* F–P bond scission of PF* to F* + P* over Pt(111): harmonic transition-state theory on RPBE//rev-vdW-DF2 200 °C forward rate constant, log10(k/s⁻¹) -1.6, 300 °C forward rate constant, log10(k/s⁻¹) 1.0, 400 °C forward rate constant, log10(k/s⁻¹) 2.8, log10(k$_{rev}$/s⁻¹) at 300 °C, per site at unit coverages 10.6